{"compound": "Sb2HCl5", "space_group": "Pm", "method": "r2SCAN+D4", "magnetic moment [μB per atom]": 0.00}
{"compound": "RbZrAsS", "space_group": "R3m", "method": "hybrid DFT (HSE06)", "magnetic moment [μB per atom]": 0.00}
{"compound": "Na4CuF6", "space_group": "P-1", "method": "hybrid DFT (HSE06)", "maximum local magnetic moment [μB]": 0.81, "magnetization [T]": 0.08, "energy gain of the FM state over the most stable alternative spin configuration [meV per magnetic atom]": 0.0}
{"compound": "Ca2RuH4", "space_group": "I4/mmm", "method": "r2SCANh", "calculated E_gap [eV]": 0.41}
{"compound": "Ta2Nb3VN3", "space_group": "Cm", "method": "DFT (PBEsol)", "calculated E_gap [eV]": 0.00}
{"compound": "Na3Ni5O10Br2", "space_group": "P1", "method": "r2SCAN+U", "formation energy per atom [eV per atom]": -1.06}
{"compound": "SrLaCuCrO5", "space_group": "C2/m", "method": "DFT (r2SCAN)", "formation energy per atom [eV per atom]": -2.59}
{"compound": "LiMn3CrO8", "space_group": "R3m", "method": "DFT (r2SCAN)", "formation energy per atom [eV per atom]": -2.14}